Simulation summary

When the band of the O-H stretch of weakly hydrogen-bonded OH bonded to Si (one mode per cell) at the reacting site before the step O-SiMe3* + SiH2Cl2 → O-SiH2Cl* + SiMe3Cl (earlier: SiMe3(NMe2) binds at O-H and loses NMe2 as HNMe2) on α-cristobalite SiO2(101) slab bearing 4.9 single silanols (≡Si-OH) per square nanometer of surface (1.6 nm² cell) is calculated with r2SCAN+rVV10 (remark: such values missed their lab check in r2SCAN+rVV10; rough for a hydrogen-bonded group), the anharmonic wavenumber (Morse estimate) is 3497 cm-1.